Computed values

HfNb2C3 in P-3m1, no. 164, (10-11) facet, terminated by half a plane of C over Nb, C and Hf by DFT-r2SCAN -> surface energy σ 2.44 J/m²
BeCdSi2P4 in I-4, no. 82, vacant P site by r2SCAN with HSE06 band edges -> number of unpaired electrons (q = +1) 0.00, number of unpaired electrons (q = 0) 1, number of unpaired electrons (q = -1) 0.00
Sr5Ge2N6 in C2/c, no. 15, interstitial H by r2SCAN with HSE06 band edges -> (+/-) charge transition level above the VBM 2.06 eV, (+/-) charge transition level below the CBM 0.45 eV
InF in P4/nmm, no. 129, (001) facet, terminated by In over 2 F by r2SCAN+rVV10 -> E_cleav 31.6 meV/Å², isotropic surface stress f (tensile positive) 0.0 N/m